First-principles data

| crystal | case | theory | Ta-O Wiberg bond order (bond to the leaving group) | IAO-derived charge of the tantalum center [e] | IAO atomic charge on the departing O atom [e] |
|---|---|---|---|---|---|
| 2nd TS of Ta-O scission in Ta2O5 wet etching (etchant HF, water solvent, cluster model TaO(OH)2-OTaO(OH)2) | 4 further explicit waters, etchant at 1 mol/L, a path on which the metal first binds the new group; at this point: 2 H transfers | ωB97M-V/SMD//B3LYP-D4 | 0.56 | 1.96 | -0.85 |